Calculated properties

Mn1 O2 S2 V1 (Pm, #6) by DFT-PBE (remark: doubtful: it includes the strain energy of another functional's geometry) => heat of formation -1.2 eV atom⁻¹
As1 Ni2 P1 Zn2 (P4mm, #99) by DFT-PBEsol => heat of formation -0.1 eV atom⁻¹
Ga8N5As3 (P3m1) by rev-vdW-DF2 => heat of formation 0.0 eV atom⁻¹
O2 V1 (Imma, #74) by MS2 (remark: doubtful: it includes the strain energy of another functional's geometry) => heat of formation -2.5 eV atom⁻¹; vs measured: O2 V1 (α): formation enthalpy = -715.5 kJ/mol (298 K)